Calculated properties

crystal & symmetry & functional & volume [Å³ per atom] \\
\hline
SrEu$_{2}$Zn & P4/mmm, no. 123 & r2SCAN+rVV10 & 36.1 \\